When the (001) facet of umangite (Cu3Se2) is calculated with RPBE (remark: on (001), next to Cu and Se, at a higher saddle than the lowest, with the bond at 1.62 Å), the E_TS for O2 dissociation in RPBE is 1.084 eV.